Simulation summary

compound & space group & case & theory & remark & result \\
\hline
Ru-site Mo in the Σ5 (310)/[001] symmetric tilt GB of RuAl with the CsCl structure & - & 1.18 at/nm² of solute & DFT-PBEsol & not checked against measurements & most-stable-site segregation energy, bulk RuAl same-site reference, negative when bound -1.24 eV \\
a-HfO2 with an OH site density of 6.7 sites/nm² & - & reaction O-H* + HfI4 → O-HfI3* + HI at a full inhibitor layer of acetylacetone (enol) (bound by Hacac + OH* → C5H7O2* + H2O; 3.3 per nm²), 1.19 nm² slab cell, gas phase at 10 Pa & transition-state theory on ωB97M-V//r2SCAN+rVV10 & not checked against measurements; a surface atom is drawn up, over an unknown barrier; an unconfirmed saddle; one patch of a glass that a learned potential made; with estimated vibrations & log10 of the site-normalized net reaction rate in s⁻¹ at 150 °C, with competing channels neglected -8.2; log10 of the site-normalized net reaction rate in s⁻¹ at 250 °C, with competing channels neglected -6.9; log10 of the site-normalized net reaction rate in s⁻¹ at 350 °C, with competing channels neglected -6.0 \\
wurtzite GaN & P63mc & Sr on Ga's site, in its lowest form at each charge & DFT-HSE06 & not checked against measurements & relaxation volume of the defect with charge 0 15.4 Å^3; dE_f/dε for biaxial strain in the (001) plane, tension positive, q = 0 -323 meV/%; strain derivative of the defect formation energy for uniaxial stress along [100] (tensile strain positive), charge state 0, minimum over defect orientations -115 meV/%; strain derivative of the defect formation energy for uniaxial stress along [100] (tensile strain positive), charge state 0, maximum over defect orientations -100 meV/% \\
amorphous oxide with a metal composition of In:Ga:Zn = 2:3:1 & - & In atom (neighbours O at 2.04, 2.04, 2.05 and 2.07 Å; nearest metal Zn at 3.21 Å; 3.02 Å from the defect) at an O vacancy (charge +1; the missing O was bonded to 2 In and 1 Ga; nearest metals In at 2.3 Å, In at 2.4 Å, Ga at 2.9 Å, In at 3.0 Å and Zn at 3.4 Å) & LAK on r2SCAN geometries & a learned potential made the glass; it may ionize in a larger cell; this form is never the stable one in HSE06 & Ns↑ − Ns↓ in the atom's PAW sphere 0.005 electrons; α minus β p-electron population in the atom's PAW sphere -0.001 electrons; d-orbital spin population in the atom's PAW sphere 0.000 electrons \\
gas-phase reaction Sb(NEtMe)3 → Sb(NHMe)(NEtMe)2 + C2H4 & - & - & ωB97M-V//PBE0-D3(BJ) & not checked against measurements & enthalpy of reaction at 298 K 79.7 kJ mol⁻¹; reaction free energy at 298 K and 1 bar 29 kJ mol⁻¹; reaction free energy at 500 K and 1 bar -7 kJ mol⁻¹; reaction free energy at 700 K and 1 bar -43 kJ mol⁻¹ \\
gas-phase reaction Ir(Me-amd)(C2H4)2 + H2 → IrH(C2H4)2 + HMe-amd & - & Me-amd: N,N'-dimethylacetamidinato & PBE0-D3(BJ) & not checked against measurements & enthalpy of reaction at 298 K 103.6 kJ mol⁻¹; ΔS of reaction at T = 298 K and p = 1 bar 74 J/(mol K) \\
Ir(111) (clean surface) & - & Cl atom (bonded to 3 Ir of the surface) of reacted SiMeCl3 (split into CH3Cl2Si (on Ir) and Cl (on Ir)), adsorbed at an areal density of 0.98/nm² & PBEsol ΔSCF on r2SCAN+rVV10 geometries & its lab check passed, but had no case like this; other products may be lower & Cl 2p3/2 binding energy (referenced to the Fermi level, calibrated to one measured line) 198.88 eV \\
a-Al2O3 with an OH site density of 7.2 sites/nm² & - & reaction Mo(C6H6)2 → Mo(C6H6)* + C6H6 at a full inhibitor layer of acetic acid (bound by AcOH + OH* → C2H3O2* + H2O; 5.4 per nm²), less one molecule per cell,, cell footprint 1.11 nm² & optB88-vdW//r2SCAN+rVV10 & not checked against measurements; a lower path may exist; a structure isn't fully relaxed; an unconfirmed saddle; one patch of a glass that a learned potential made; the reference layer relaxed to a lower form; the slab has a lower form & transition-state energy relative to the separated reactants 0.63 eV; shift of the transition-state energy by the inhibitor, inhibited less uninhibited surface, each at its best site 0.01 eV \\
MgO & - & H_i migration, path: the lowest for long-range travel, charge -1 & DFT-PBEsol & not checked against measurements & activation energy for migration 0.84 eV; activation volume for migration (positive when the barrier increases with pressure) 3.3 Å^3; dE_m/dε for in-plane biaxial strain, (001) plane (ε > 0 in tension, min. over orientations) -206 meV/%; dE_m/dε for in-plane biaxial strain, (001) plane (ε > 0 in tension, max. over orientations) 37 meV/%; minimum strain derivative of the migration barrier over orientations, uniaxial stress along [110] (tensile strain positive) -143 meV/%; (∂Em/∂ε)_max over orientations, uniaxial stress along [110], tension positive 17 meV/% \\
gas-phase dissociative electron attachment e⁻ + PPhCl2 → PPhCl⁻ + Cl & - & - & ωB97M-V//ωB97X-D3(BJ) & not checked against measurements & thermochemical threshold at 0 K 1.71 eV \\
interstitial S inside the layer in free-standing monolayer GaS & - & - & r2SCAN+rVV10 + SOC & one charge is never the lowest in HSE06 (negative U); such values missed their lab check & (+2/+1) thermodynamic transition level above the valence band edge -0.56 eV; (+2/+1) thermodynamic transition level below the conduction band edge 3.36 eV; CTL (+2/+1) w.r.t. vacuum -7.05 eV; (+1/0) thermodynamic transition level above the valence band edge -0.26 eV; (+1/0) thermodynamic transition level below the conduction band edge 3.06 eV; CTL (+1/0) w.r.t. vacuum -6.75 eV \\
Al0.75Sc0.25N (wurtzite), Y content 4.17% of cation sites & - & fully relaxed, single Al34Sc12Y2N48 SQS & DFT-PBEsol & - & piezoelectrically stiffened longitudinal sound velocity along the c axis 8.71 km s⁻¹ \\
amorphous oxide of In and Zn in the atomic ratio 1:5 & - & O atom (bonded to 4 Zn; 2.74 Å from the defect) at interstitial H (charge -1; as a hydroxyl; nearest metals Zn at 2.3 Å, Zn at 2.3 Å, Zn at 2.6 Å, Zn at 2.7 Å and Zn at 2.9 Å) & DFT-r2SCAN & such values missed their lab check; a learned potential made the glass; it may ionize in a larger cell; metals trap two of the electrons, and in HSE06 such forms are almost never as stable as charge +1 & ¹⁷O NMR quadrupolar coupling parameter C_Q -2.39 MHz; quadrupolar asymmetry 0.64 \\
methylated a-SiO2 (SiOCH model) with 2.8 Si-CH3 and 1.4 OH per nm² & - & reaction [C2H3O2]* + Ru(EtCp)2 → EtCp* + [C2H3O2]Ru(EtCp) (Ru(EtCp)2 = bis(ethylcyclopentadienyl)ruthenium) at a full inhibitor layer of acetic acid (bound by AcOH + OH* → C2H3O2* + H2O; 0.7 per nm²), 1.45 nm² slab cell, gas phase at 10 Pa & transition-state theory on optB88-vdW//r2SCAN+rVV10 & not checked against measurements; a higher saddle may lie on the way; from a constrained structure, not a true saddle; one patch of a glass that a learned potential made; the slab may have a lower form; with estimated vibrations & log10 of the site-normalized net reaction rate in s⁻¹ at 150 °C, with competing channels neglected -26.2; log10 of the site-normalized net reaction rate in s⁻¹ at 250 °C, with competing channels neglected -21.2; log10 of the site-normalized net reaction rate in s⁻¹ at 350 °C, with competing channels neglected -17.9 \\
an adlayer of atomic Ti on Al-terminated γ-TiAl(110) & - & 1.37 nm² cell & rev-vdW-DF2 & lies above a mixture of thinner and denser layers in rev-vdW-DF2; the program warned about an electronic state & work function Φ at 7.3 nm⁻² 3.61 eV; average net Bader charge on each adsorbate at 7.3 nm^-2 0.42 e; work function Φ at 8.8 nm⁻² 3.72 eV; average net Bader charge on each adsorbate at 8.8 nm^-2 0.40 e \\
cubic TiSrO3 & Pm-3m & W-for-Sr substitution, atoms exchanged with reservoirs of the pure elements & r2SCAN with HSE06 band edges & not checked against measurements & midgap formation energy 1.70 eV; favored charge state for the Fermi level at the gap center 4 e \\